First-principles data

## C₂N₂Nb₃Ti in R3m, rhombohedral, +3% strain along [112̄0], no Poisson relaxation
PET-OMat-S (machine-learned potential) results
strain energy: 13.40 meV per atom
uniaxial stress σ (positive in tension): 12.55 GPa

## Ba₂O₆TaTi in P4/mmm, tetragonal, (001)-plane biaxial strain: -0.5%
MACE-MPA-0 (machine-learned potential) results
strain energy: 0.678 meV per atom
average in-plane stress (tensile positive): -1.588 GPa